Computed values

Task: estimate the HSE06+D3 result for Cd1 In4 Sb4 Se1 (space group Cm).
Answer: computed band gap 0.66 eV